Simulation summary

According to r2SCAN meta-GGA, an O atom (bonded to 1 In and 3 Ga; to 1 In and 2 Ga without the defect; 3.19 Å from the defect) at interstitial H (charge +1; as a hydroxyl; nearest metals Zn at 2.2 Å, Zn at 2.4 Å, In at 2.5 Å, Ga at 2.7 Å and Ga at 2.8 Å) in amorphous InGaZnO4 (remark: such values missed their lab check; a learned potential made the glass; the sign means little, as η is near 1) has a ¹⁷O quadrupolar coupling constant C_Q of 2.77 MHz and an EFG asymmetry parameter η of 0.95.